At the r²SCAN level, ErCuW2O8 [P-1] shows a me* of 1.80 m0. At the r²SCAN+rVV10 level, C₇H₇ClCuNO [P2₁/c] shows a me* of 13.00 m0. At the r²SCAN level, O₆Ti₂Zr [Cm] shows a me* of 2.50 m0. According to HSE06+SOC, Ga₂SSi [I4̄2d] has a me* of 0.46 m0. At the r²SCAN level, Ba₇O₂₄SrTi₈ [I4mm] shows a me* of 0.71 m0. According to r²SCAN+U+rVV10, Br₆MnTh [P3̄1m] has a me* of 7.50 m0. At the r²SCAN level, F₆Li₂MgPd [P1] shows a me* of 14.00 m0. According to r²SCAN+rVV10, Cl₆HgIrTl [P312] has a me* of 0.76 m0. At the r²SCAN level, IrO₁₂Sr₄Ti₃ [P4/m] shows a me* of 4.40 m0. At the r²SCAN+U level, BaYCo₄O₇ (Y-114) [Cc] shows a me* of 16.00 m0. At the r²SCAN+rVV10 level, CuI₄In [I4̄] shows a me* of 0.47 m0. At the r²SCAN+rVV10 level, Cs₃DyS₆Tb₂ [C2/m] shows a me* of 0.47 m0. According to r²SCAN, FK₂O₃Ta [I4mm] has a me* of 0.47 m0. At the r²SCAN level, BaGd₂O₅Pd [P4/mbm] shows a me* of 3.30 m0. At the r²SCAN+rVV10 level, K4AtBr3 [Cmmm] shows a me* of 0.36 m0. At the r²SCAN level, Ba₂N₃V [Cmce] shows a me* of 0.77 m0. According to r²SCAN, BiCuGe₂S₆ [C2/c] has a me* of 0.50 m0. According to r²SCAN+rVV10, Ag₂Br₆InNa [R3] has a me* of 0.36 m0. According to r²SCAN, BeCr₄S₈Zn [F4̄3m] has a me* of 1.00 m0. At the r²SCAN+rVV10 level, C₁₄H₄₂CdN₄O₁₆ [C2] shows a me* of 2.40 m0. According to r²SCAN+rVV10, vacancy-ordered double perovskite Rb2TeCl6 [Fm-3m] has a me* of 0.58 m0. At the r²SCAN+rVV10 level, Ga₂Te₅ (digallium pentatelluride) [Cc] shows a me* of 0.39 m0. At the r²SCAN+rVV10 level, As₅Ba₂In₅ [Pnma] shows a me* of 0.30 m0. At the r²SCAN+rVV10 level, In₂Sb₄SnZn [I4̄2m] shows a me* of 0.02 m0. At the r²SCAN+rVV10 level, C₁₄H₁₂ClNO₂ [P1̄] shows a me* of 7.90 m0. At the r²SCAN level, BeF₆LuTl [P2₁/m] shows a me* of 0.96 m0. According to r²SCAN+rVV10, As₂K₃Li₃ [R3̄m] has a me* of 0.22 m0. According to r²SCAN+U, Co₃La₄O₁₂Ru [P1̄] has a me* of 4.10 m0. According to r²SCAN+rVV10, C₈H₁₂I₂N₄Se₂ [P1̄] has a me* of 9.30 m0. At the r²SCAN+rVV10 level, Tl₂OsCl₆ (thallium(I) hexachloroosmate(IV)) [I4/mmm] shows a me* of 5.70 m0. At the r²SCAN+rVV10 level, LaCuPI [R-3m] shows a me* of 0.83 m0. At the r²SCAN+U level, Co6OF11 [Cm] shows a me* of 31.00 m0.